crystal & space group & system & theory & result \\
\hline
AgHS & #39 & +1.5% biaxial strain in the (100) plane & HSE06+D3 & calculated band gap 2.99 eV \\
YLaSbN2 & #107 & - & r²SCAN & density of states within about 0.2 eV of the Fermi level 0.708 states/eV per atom; Drude plasma energy (mean over directions) 3.454 eV; Drude plasma energy (in the basal plane) 3.908 eV; Drude plasma energy (along c) 2.291 eV; resistivity times mean free path, ρλ (mean over directions) 17.57 10⁻¹⁶ Ω m²; resistivity times mean free path, ρλ (in the basal plane) 13.72 10⁻¹⁶ Ω m² \\